Task: estimate the r2SCAN+rVV10 result for Ge2Se3 (R-3m).
Answer: net spin moment 0.00 μB/atom